According to LAK on r2SCAN geometries, an O atom (bonded to 3 In and 1 Zn; 3.12 Å from the defect) at interstitial H (charge -1; as a hydroxyl; nearest metals Zn at 2.6 Å, In at 2.7 Å, In at 2.7 Å, In at 2.7 Å and In at 2.9 Å) in amorphous InGaZnO4 cooled from the melt at 270 K/ps (remark: such values missed their lab check; a learned potential made the glass; it may ionize in a larger cell; metals trap two of the electrons, and in HSE06 such forms are almost never as stable as charge +1) has a nuclear quadrupole coupling constant C_Q of ¹⁷O of -2.18 MHz.